| Formula | Symmetry | Method | Result |
|---|---|---|---|
| Sc3Mg2Pt3 | P6_3/mcm, no. 193 | r²SCAN | mean atomic volume 18.9 Å^3/atom |
| MgMn2O8 | P-3m1, no. 164 | r2SCAN+rVV10 | E(VB) − E(VB−1) 0.00 eV |
| Sc3MgPd12 | P4/mmm | r²SCAN | mean atomic volume 15.6 Å^3/atom |
| BaSn2O3 | Pnn2, no. 34 | HSE | theoretical band gap Eg 1.24 eV |